Computed values

1. titanium disulfide (TiS2) (P-3m1, No. 164), on the lattice of ZrS2: optB88-vdW lowest optical phonon at the zone centre (negative if imaginary) -91.08 cm⁻¹
2. Cu2LaO4Y (C2/m, No. 12): SevenNet-0 (machine-learned potential) lowest optical phonon at the zone centre (negative if imaginary) 76.46 cm⁻¹
3. AsGeNi (F-43m, No. 216): SevenNet-0 (machine-learned potential) lowest optical phonon at the zone centre (negative if imaginary) 100.2 cm⁻¹
4. aluminum antimonide (AlSb) (F-43m, No. 216), +3% biaxial strain in the (001) plane: DFT (r2SCAN) lowest optical phonon at the zone centre (negative if imaginary) 301.3 cm⁻¹
5. O4SiSn (I41md, No. 109): MACE-MPA-0 (machine-learned potential) lowest optical phonon at the zone centre (negative if imaginary) -69.19 cm⁻¹
6. GeN8Sn5 (I-4, No. 82): PET-OMat-S (machine-learned potential) lowest optical phonon at the zone centre (negative if imaginary) 79.29 cm⁻¹
7. GeNi2Si (Pmn21, No. 31): MACE-MPA-0 (machine-learned potential) lowest optical phonon at the zone centre (negative if imaginary) 119.0 cm⁻¹
8. NbSiAs (P4/nmm): DFT (PBE) lowest optical phonon at the zone centre (negative if imaginary) 103.1 cm⁻¹
9. MgTe (P63mc): DFT (PBE) lowest optical phonon at the zone centre (negative if imaginary) 30.97 cm⁻¹
10. CrHf5N6 (P4/mmm, No. 123): MACE-MPA-0 (machine-learned potential) lowest optical phonon at the zone centre (negative if imaginary) 55.76 cm⁻¹
11. AgRu3 (Pm-3m, No. 221), on the lattice of Ru3Rh: PET-OMat-S (machine-learned potential) lowest optical phonon at the zone centre (negative if imaginary) 109.9 cm⁻¹
12. MgZn3O4 (P-4m2): rigid-ion Morse (force field) lowest optical phonon at the zone centre (negative if imaginary) 112.2 cm⁻¹